Compound	Case	Theory	Remark	Result
β-Si3N4(0001) surface with 6.0 OH and 6.0 NH groups per nm²	surface Si atom (bonded to O and 2 N, and to O of the adsorbate; 1.1 Å below the adsorbate-free surface's top heavy atom) beside adsorbed atomic O, coverage = 0.67/nm2	HSE06 ΔSCF on r2SCAN+rVV10 geometries	its lab check passed, but had no case like this; the surface is metastable, as it has a lower form; a bond of the surface opens	core-level Si 2p3/2 binding energy (from the vacuum level of the adsorbate-free surface, calibrated to one measured line) 108.00 eV; core-level Si 2p3/2 binding-energy shift (relative to the substrate's own line) 0.86 eV
clean Re(0001) surface	Si atom (in C3H9Si; bonded to 3 C, and to 3 Re of the surface) of the adsorbed product of the step SiMe3(NMe2) → SiMe3* + NMe2*, coverage = 0.95/nm2	PBEsol ΔSCF on r2SCAN+rVV10 geometries	its lab check passed, but had no case like this; the product may have lower forms	core-level Si 2p3/2 binding energy (from the Fermi level, calibrated to one measured line) 99.88 eV
hydrogen-passivated Si(110) surface with one H per outermost Si atom	surface Si atom (bonded to 3 Si, and to F of the adsorbate; level with the adsorbate-free surface's top heavy atom) beside reacted NF3 (split into F2HN (with H from the slab, with no bond to the surface) and F (on Si)), coverage = 0.80/nm2	r2SCAN ΔSCF on r2SCAN+rVV10 geometries	other products may be lower	core-level Si 2p3/2 binding energy (from the vacuum level of the adsorbate-free surface, calibrated to one measured line) 105.13 eV; core-level Si 2p3/2 binding-energy shift (relative to the substrate's own line) 1.24 eV; initial-state part of the Si 2p3/2 shift (relative to the substrate's own line) 0.80 eV; final-state (screening) part of the Si 2p3/2 shift (relative to the substrate's own line) 0.44 eV
hydroxylated wurtzite ZnO(10-10) bearing terminal OH, bridging OH and H2O at 3.0, 3.0 and 3.0 per nm² respectively	Si atom (in ClH2Si; bonded to 2 H and Cl, and to O of the surface) of the adsorbed product of the step O-H* + SiH2Cl2 → O-SiH2Cl* + HCl, coverage = 0.75/nm2	PBEsol ΔSCF on r2SCAN+rVV10 geometries	its lab check passed, but had no case like this; the product may have lower forms	core-level Si 2p3/2 binding energy (from the vacuum level of the adsorbate-free surface, calibrated to one measured line) 106.35 eV
Ru(0001)-(2×2) with 0.25 ML of O in hcp sites	Si atom (bonded to 3 O and C) of intact adsorbed Si(nPr)(OMe)3, coverage = 0.57/nm2	PBEsol ΔSCF on r2SCAN+rVV10 geometries	its lab check passed, but had no case like this	core-level Si 2p3/2 binding energy (from the Fermi level, calibrated to one measured line) 102.04 eV
NiSi(010) (clean surface, Pnma indexing, b = shortest axis)	surface Si atom (bonded to 4 Ni and Si, and to Zn of the adsorbate; 0.1 Å below the adsorbate-free surface's top heavy atom) beside intact adsorbed ZnEt2, coverage = 0.44/nm2	PBEsol ΔSCF on r2SCAN+rVV10 geometries	its lab check passed, but had no case like this; the thin slab distorts; the surface is metastable, as it has a lower form; at best metastable, as a reacted form is lower	core-level Si 2p3/2 binding energy (from the Fermi level, calibrated to one measured line) 99.52 eV; core-level Si 2p3/2 binding-energy shift (relative to the substrate's own line) -0.25 eV
amorphous Al2O3 with a surface fluorine density of 7.2 nm⁻²	Si atom (bonded to H and 3 C) of intact adsorbed SiHMe3, coverage = 0.90/nm2	PBEsol ΔSCF on r2SCAN+rVV10 geometries	its lab check passed, but had no case like this; one small patch, and a learned potential made the glass; the surface is metastable, as it has a lower form	core-level Si 2p3/2 binding energy (from the vacuum level of the adsorbate-free surface, calibrated to one measured line) 106.93 eV
hydroxylated m-HfO2(-111) with terminal and bridging OH coverages of 2.3 and 2.3 nm⁻²	Si atom (in C2H6ClSi; bonded to 2 C and Cl, and to O of the surface) of reacted SiMe2Cl2 (split into C2H6ClSi (on Hf and O) and Cl (on Hf)), coverage = 0.76/nm2	HSE06 ΔSCF on r2SCAN+rVV10 geometries	its lab check passed, but had no case like this; other products may be lower	core-level Si 2p3/2 binding energy (from the vacuum level of the adsorbate-free surface, calibrated to one measured line) 106.70 eV
amorphous SiO2 with 4.1 Si-CH3 groups/nm²	surface Si atom (bonded to 3 O, and to N of the adsorbate; 1.5 Å below the adsorbate-free surface's top heavy atom) beside reacted atomic N (turned into CH3N (with CH3 from the slab, on Si)), coverage = 0.69/nm2	r2SCAN ΔSCF on r2SCAN+rVV10 geometries	its lab check passed, but had no case like this; one small patch, and a learned potential made the glass; other products may be lower	core-level Si 2p3/2 binding energy (from the vacuum level of the adsorbate-free surface, calibrated to one measured line) 107.69 eV; core-level Si 2p3/2 binding-energy shift (relative to the substrate's own line) -0.40 eV; initial-state part of the Si 2p3/2 shift (relative to the substrate's own line) -0.38 eV; final-state (screening) part of the Si 2p3/2 shift (relative to the substrate's own line) -0.02 eV
bare C54-TiSi2(001)	surface Si atom (bonded to 2 Si and 4 Ti, and to C of the adsorbate; 0.1 Å above the adsorbate-free surface's top heavy atom; one of 2 alike) beside intact adsorbed C2H2, coverage 0.64 per nm²	r2SCAN ΔSCF on r2SCAN+rVV10 geometries	its lab check passed, but had no case like this; the thin slab distorts; the surface is metastable, as it has a lower form	core-level Si 2p3/2 binding energy (from the Fermi level, calibrated to one measured line) 99.12 eV; core-level Si 2p3/2 binding-energy shift (relative to the substrate's own line) 0.14 eV; initial-state part of the Si 2p3/2 shift (relative to the substrate's own line) 0.08 eV; final-state (screening) part of the Si 2p3/2 shift (relative to the substrate's own line) 0.06 eV
H–Ge(100)(2×1) with one Ge–H bond per dimer atom	Si atom (in C4H13N2Si; bonded to H and 2 N, and to Ge of the surface) of the adsorbed product of the step Ge-H* + SiH(NMe2)3 → Ge-SiH(NMe2)2* + HNMe2, coverage = 0.78/nm2	r2SCAN ΔSCF on r2SCAN+rVV10 geometries	its lab check passed, but had no case like this; the product may have lower forms	core-level Si 2p3/2 binding energy (from the vacuum level of the adsorbate-free surface, calibrated to one measured line) 105.00 eV